Task: estimate the r2SCAN+rVV10 result for Mo(CO)6 adsorbed on (110)-oriented W with a (2×1) superstructure of O in threefold hollows (one O per two surface W atoms) (lateral cell area: 1.13 nm²) (remark: a bond of the adsorbed molecule is much longer than in the gas).
Answer: nearest-neighbour distance from the molecule's C to surface W 2.13 angstrom, nearest-neighbour distance from the molecule's O to surface W 2.08 angstrom, nearest-neighbour distance from the molecule's Mo to surface W 3.33 angstrom, Δd_max(C–O)/d0 upon adsorption 23 % and adsorbate net charge from Bader analysis -1.21 e